DFT results

bct tin (space group I4/mmm); r2SCAN; elastic constant C13: 46.65 GPa; elastic constant C33: 78.17 GPa; elastic constant C44: 9.54 GPa; Poisson's ratio (Hill average): 0.382; longitudinal speed of sound in a polycrystal: 3.060 km/s; transverse speed of sound in a polycrystal: 1.337 km/s [lab value: Sn (I41/amd): longitudinal speed of sound = 3380 m/s, or 3.38 km/s (293 K), transverse speed of sound = 1670 m/s, or 1.67 km/s (298 K, rolled); Sn (beta (white tin), I41/amd): Poisson's ratio = 0.33]
Pb2HfSnO6 (space group I4mm), 6 GPa; AM05; mean electron mass: 0.30 electron masses
Hg3SeTe2 (space group C222); Stillinger-Weber (force field); volume: 32 Å³ per atom
B20 cobalt monosilicide (space group P2_13); r2SCAN; energy of formation: -0.5 eV per atom [lab value: formation enthalpy = -24 kcal/mol (FeSi type)]
WTaGe2Si2 (space group P4/mmm); PBEsol; energy of formation: -0.3 eV per atom
SrAg2Zn2 (space group I4/mmm); PET-OMAD-S (machine-learned potential) (remark: without LO-TO splitting); top optical phonon: 193 cm⁻¹
ordered Ga0.6Al0.4Sb0.8As0.2 (space group R3m); PBE; energy of formation: -0.2 eV per atom
Li2TaNbO6 (space group I4mm); PBE; calculated smallest direct gap: 1.952 eV